DFT results

SrMgBiF (space group P4/nmm) by r²SCAN+rVV10 → slope of E_g versus pressure -1.2 meV/GPa, calculated bandgap volume deformation potential α_V 0.06 eV, calculated V(∂E_g^dir/∂V) 0.24 eV, inverse volume compressibility 44.7 GPa
RbSr₂CdF₈ (space group Pmmm) by r2SCAN meta-GGA → magnetic moment per atom 0.00 Bohr magnetons per atom
LiCa₂ReN₄ (space group P2₁/m) by r2SCAN meta-GGA → CBM effective mass 0.94 m₀
L12 YTl₃ by r2SCAN meta-GGA → electric field gradient V_zz at Y 0.00 ×10²¹ V/m², electric field gradient V_zz at Tl 28.7 ×10²¹ V/m², EFG asymmetry parameter η at the Tl site 0.00
ordered Ba₀.₂Sr₀.₈MoO₃ (space group P4/mmm) by r²SCAN+U → magnetic moment per atom 0.00 Bohr magnetons per atom
pyrochlore yttrium dititanate (space group Fd-3m) by r2SCAN meta-GGA → electron effective mass m_n* (density of states) 1.7 m₀, electron effective density of states (Nc) at room temperature 5.7e+19 cm⁻³, energy distance from the lowest conduction band to the next 0.00 eV, hole effective mass 1.3 m₀, valence-band density-of-states effective mass 5.2 m₀, VB effective density of states at room temperature 3e+20 cm⁻³
CaTi₄N₆ (space group Cmcm) by r2SCAN meta-GGA → electron effective mass along a 0.64 m₀, electron effective mass along the b axis 1.4 m₀, effective mass of electrons along the crystallographic c axis 2.0 m₀
EuZrP₂ (space group R-3m) by HSE06 hybrid DFT → calculated energy gap 0.00 eV
Sr2SnSbAs (space group P21/m) by r²SCAN+rVV10 → distance to the convex hull 70 meV atom⁻¹, cohesive energy 3.59 eV atom⁻¹, density 4.79 g/cm³, formation energy with SOC -0.947 eV atom⁻¹
Ac₄N₂Se₂S (space group C2/m) by r²SCAN+rVV10 → distance to the convex hull 17 meV atom⁻¹, cohesive energy 5.80 eV atom⁻¹, density 7.74 g/cm³, formation energy with SOC -2.076 eV atom⁻¹
PdCu₄Zn₁₅ (space group P4/mmm) by r2SCAN meta-GGA → L* 89, color coordinate a* 1, yellowness (b*) 2, chroma in the CIE L*a*b* colour space 2
filled skutterudite CaRu₄Sb₁₂ by r2SCAN meta-GGA (remark: metallic, and in good metals electrons carry most of the heat) → ratio of bulk to shear moduli (K/G) 2.16, longitudinal speed of sound 4.58 km/s, shear wave velocity 2.45 km/s, Debye sound velocity v_D 2.74 km/s, θ_Debye 283 K, minimum lattice thermal conductivity 0.63 W/(m·K)
AuSbS3 (space group P21/c) by r²SCAN+rVV10 → electron effective mass m_n* (density of states) 0.80 m₀, electron effective density of states (Nc) at room temperature 1.8e+19 cm⁻³, energy distance from the lowest conduction band to the next 0.18 eV, hole effective mass 1.9 m₀, valence-band density-of-states effective mass 3.4 m₀, VB effective density of states at room temperature 1.6e+20 cm⁻³
ScMgPt₂ (space group P4/mmm) by r2SCAN meta-GGA → real relative permittivity (n² − k²) at 633 nm -7.1, Im(ε) at 633 nm 24
SrAu₂(SO₄)₄ (space group C2/m) by r2SCAN meta-GGA → nearest-neighbour bond length d(S–O) 1.44 Å, nearest-neighbour bond length d(Au–O) 2.00 Å, nearest-neighbour bond length d(Sr–O) 2.57 Å
LaIrAl4 (space group Pmma) by r2SCAN meta-GGA → plasma frequency ω_p 2.27 eV, Fermi velocity v_F (rms) 4.89 ×10⁵ m/s, ρ·λ 49.9 ×10⁻¹⁶ Ω m², smallest intraband plasma frequency 2.19 eV, Drude plasma energy (maximum over directions) 2.40 eV, resistivity × MFP along the best axis 45.4 ×10⁻¹⁶ Ω m²
Sr₃Fe₂RhO₉ (space group P-3m1) by r²SCAN+U → average volume per atom 12.2 Å³ per atom
C5H6ClN3O2 (space group P-1) by r2SCAN meta-GGA → bandgap (r2SCAN, SOC not included) 2.40 eV
Ag₃Bi₃AlS₈ (space group R-3m) by r2SCAN meta-GGA → real relative permittivity (n² − k²) at 633 nm 17, Im(ε) at 633 nm 4.3
Nb₂CrMn (space group P4/mmm) by r2SCAN meta-GGA → average interband dielectric loss factor ε″ over the 800–2500 nm band 26
La₂RhTe (space group P2₁/m) by r²SCAN+rVV10 → La 5d PDOS per atom integrated over occupied states 2.0, centroid of the occupied La 5d PDOS (E_F = 0) -2.56 eV, La 4f PDOS per atom integrated over occupied states 0.2, centroid of the occupied La 4f PDOS (E_F = 0) -2.17 eV, Rh 4d PDOS per atom integrated over occupied states 8.3, centroid of the occupied Rh 4d PDOS (E_F = 0) -2.53 eV
SrGaAtO6 (space group P-31c) by r2SCAN meta-GGA → distance to the convex hull 64 meV atom⁻¹, density 5.91 g/cm³, formation energy with SOC -1.370 eV atom⁻¹
Pd₃Ag₈ (space group C2/m) by r2SCAN meta-GGA → Pd 4d PDOS per atom integrated over occupied states 9.6, centroid of the occupied Pd 4d PDOS (E_F = 0) -2.12 eV, Ag 4d PDOS per atom integrated over occupied states 9.9, centroid of the occupied Ag 4d PDOS (E_F = 0) -4.58 eV
C₁₇H₁₅NNiO₅S (space group P-1) by r²SCAN+rVV10 → electron effective mass m_n* (density of states) 18 m₀, electron effective density of states (Nc) at room temperature 1.9e+21 cm⁻³, spacing of the two lowest conduction bands in the spin channel of the CBM 1.01 eV, valence-band density-of-states effective mass 15 m₀, VB effective density of states at room temperature 1.5e+21 cm⁻³, separation of the two highest valence bands in the VBM spin channel 0.12 eV